Computed values

Calculations on the (11-20) face of Ru (ruthenium) (R-3m) (4.0 Å thick) with hybrid DFT (HSE06) (remark: doubtful: it includes the strain energy of another functional's geometry) yield a surface energy σ of 3.36 J/m².
With HSEsol+SOC, we obtain for the (110) surface of RuPt2Ni2Al5 (P4mm) (8.5 Å film) (remark: doubtful: it includes the strain energy of another functional's geometry) a surface energy σ of 1.80 J/m².